## FeB-type TiSi, biaxially strained by -1% in the (001) plane
PBEsol results
mean atomic volume: 14.3 Å³ per atom

## TiRhNiAl in F$\bar{4}$3m
PBEsol results
mean atomic volume: 13.2 Å³ per atom

## K$_{2}$Mg$_{2}$PAs in P4mm
PBEsol results
mean atomic volume: 25.3 Å³ per atom

## Ti$_{3}$N$_{2}$O$_{3}$ in Cmcm
r2SCAN results
mean atomic volume: 11.4 Å³ per atom